Simulation summary

the reaction cyclo[C(C(CH)(CH3))CHCHC(CH3)CHCH]* + O* → cyclo[C(C(CH)(CH3))CHCHC(CH2)CHCH]* + OH* on Ru(10-11) / RPBE//rev-vdW-DF2 / E$_{act}$ vs. separately adsorbed reactants 1.40 eV
a-Al$_{2}$O$_{3}$ with an OH site density of 7.2 sites/nm², reaction O-H* + MoCl5 → O-MoCl4* + HCl at a full inhibitor layer of hexafluoroacetylacetone (enol) (bound by Hhfac + OH* → C5HO2F6* + H2O; 2.7 per nm²), 1.11 nm² slab cell, gas phase at 10 Pa / transition-state theory on optB88-vdW//r²SCAN+rVV10 (remark: not checked against measurements; one patch of a glass that a learned potential made; the slab has a lower form; with estimated vibrations) / Arrhenius activation energy for reaction from the adsorbed state (400 °C) 2.43 eV / decadic logarithm of the rate coefficient in s⁻¹ for reaction out of the adsorbed state at 400 °C -7.8 / log k$_{b}$ (base 10, backward reaction, s⁻¹) at 400 °C 9.5 / decadic logarithm of the reaction probability per incident molecule at 400 °C -20.6
wurtzite GaN (space group P63mc), Fe on Ga's site next to a vacancy of N, charge +3, spin 5/2, about C3v symmetry, nucleus: Ga with 4 N at 1.93 to 2.08 Å, 4.41 Å from the atom with the most spin / DD-PBE0 on HSE06 geometries / ⁶⁹Ga nuclear quadrupole coupling eQV_zz/h 30.7 MHz / Voronoi atomic spin population ρ 0.019 electrons
gaseous (tert-butyl)tris(dimethylamido)tin (Sn(tBu)(NMe2)3), Sn atom (bonded to 3 N and C), isolated molecule / r²SCAN+rVV10 / smallest bond length d(Sn–N) 2.03 Å / longest Sn-N bond distance 2.04 Å / Sn–C bond length 2.19 Å
free-standing (100) slab of nonpolar orthorhombic (Pbcn) HfO$_{2}$ with 6 cation layers, 1 adsorbed H$_{2}$O per face per 30 Å² surface unit cell, indices based on a 4.9 × 5.7 × 5.2 Å unit cell / PBEsol on r²SCAN+rVV10 geometries (remark: not checked against measurements; sensitive to the arrangement of H) / magnitude of the vacuum-level step across the film 0.00 eV
alpha-quartz SiO2 (space group P3221), As on Si's site next to As on Si's site, charge +1, spin 1/2, about C1 symmetry, nucleus: Si with 4 O at 1.61 to 1.64 Å, 3.19 Å from the atom with the most spin / DD-PBE0 on HSE06 geometries (remark: this charge is never the stable one) / Voronoi atomic spin population ρ 0.008 electrons
Cu(111) (clean surface), acetone adsorbed, 0.88 nm² slab cell, gas phase at 10 Pa / transition-state theory on r²SCAN+rVV10 / log10 θ$_{eq}$ of the intact molecule at 250 °C, neglecting reactions -6.1
titanium disilicide (space group Fddd, #70), Fe impurity, rich conditions defined by equilibrium with the elemental solids or by vacancy formation energies falling to zero, other intermetallic or compound phases disregarded / r2SCAN meta-GGA (remark: this method missed its lab check; this route is in doubt) / activation energy for Ti-vacancy-mediated diffusion at equilibrium under Ti-rich conditions, referenced to the most stable site 9.02 eV / equilibrium activation energy Q for diffusion via Ti vacancies in the Si-rich limit, measured from its lowest-energy site 6.09 eV
Cu$_{2}$O(100) slab with 5.6 bridge-bonded OH per nm² (native Cu oxide model), reaction C6H11* + H2O → C6H12O + H* at a full inhibitor layer of 3-hexyne (bound by hexyne + H* → C6H11*; 2.8 per nm²), 1.43 nm² slab cell, gas phase at 10 Pa / transition-state theory on optB88-vdW//r²SCAN+rVV10 (remark: r2SCAN+rVV10 missed its lab check on layers' densities and losses; a higher saddle may lie on the way; with estimated vibrations) / decadic logarithm of the rate coefficient in s⁻¹ for reaction out of the adsorbed state at 250 °C -7.5
amorphous Ga-Zn oxide (Ga:Zn = 1:2), 13 non-hydroxyl O atoms (those within 4 Å of the defect) at interstitial H (charge +1; as a hydroxyl; nearest metals Zn at 2.5 Å, Zn at 2.5 Å, Zn at 2.7 Å, Zn at 2.9 Å and Zn at 3.2 Å) / r2SCAN meta-GGA (remark: not checked against measurements; a learned potential made the glass; includes a lasting rearrangement of the glass; without the cell's charged background, about 0.2 eV higher per unit of positive charge) / mean initial-state ΔE$_{B}$(O 1s) relative to the same atoms with no defect 0.00 eV
tantalum impurity at the Σ5 (210)[001] symmetric tilt boundary in fcc iridium, taking the place of iridium atoms, 3.03 solute atoms per square nanometre / r2SCAN meta-GGA / minimum Ta-Ir distance 2.61 Å / Bader charge of the Ta solute 1.76 e / change in grain boundary normal expansion with respect to the clean boundary 0.04 Å
B interstitial at the Σ5 (210)/[001] symmetric tilt GB in Cu3Au-type Al$_{3}$Sc, solute concentration at the boundary of 1 atom/1.12 nm² / r2SCAN meta-GGA (remark: not checked against measurements) / Rice-Wang strengthening energy per solute atom (positive = strengthening, negative = embrittling), solute left at its as-cleaved site 0.16 eV / change in the Griffith work of interfacial separation due to the solute (solute left at the site where cleavage finds it) 0.02 J/m2 / E$_{FS}$^seg (interstitial site in bulk Al$_{3}$Sc, solute unmoved by the cleavage, negative = binding) -0.73 eV
gas-phase reaction TiCl3(O2CH) → TiCl3 + O2CH / a collision-limit estimate on ωB97M-V//PBE0-D3(BJ) (remark: not checked against measurements) / log10 k$_{∞}$ (s⁻¹), upper bound, 200 °C -21.4 / log10 k$_{∞}$ (s⁻¹), upper bound, 300 °C -14.3 / log10 k$_{∞}$ (s⁻¹), upper bound, 400 °C -9.4
Hf(NMe2)4 adsorbed on Si0.5Ge0.5(100)-(2×1), with one Cl on each dimer atom, coverage 0.82 per nm², reacted: HfC8H24N4Cl (with Cl from the surface, on Si) / HSE06-D3//r²SCAN+rVV10 (remark: not checked against measurements; one random arrangement of the alloy; other products may be lower) / reactive adsorption energy relative to the gas-phase molecule (negative = exothermic) -1.14 eV
Be-substituted wurtzite AlN, 12.5% on cation sites, with 4.17% of N sites vacant to compensate, σ = 0, monodomain, single SQS configuration, Al$_{42}$Be$_{6}$N$_{46}$ / r2SCAN meta-GGA (remark: not checked against measurements) / piezoelectric coefficient e$_{33}$ 1.39 C/m² / piezoelectric coefficient e$_{31}$ -0.54 C/m² / piezoelectric coefficient e$_{15}$ -0.26 C/m² / clamped-film piezoelectric coefficient e$_{31}$,f -0.95 C/m²
amorphous indium gallium zinc oxide with an atomic ratio of In:Ga:Zn = 4:1:1, O atom (bonded to 4 In; 3.44 Å from the defect) at an O vacancy holding two H (charge 0; as two H on metals; the missing O was bonded to 3 In and 1 Ga; nearest metals In at 2.2 Å, In at 2.2 Å, In at 2.2 Å, Ga at 2.3 Å and In at 3.1 Å) / r2SCAN meta-GGA (remark: not checked against measurements; a learned potential made the glass; with the core hole its sign may differ) / initial-state chemical shift of the O 1s binding energy from its mean in the defect-free film -0.32 eV / initial-state oxygen 1s core-electron binding energy minus that of the same atom without the defect -0.05 eV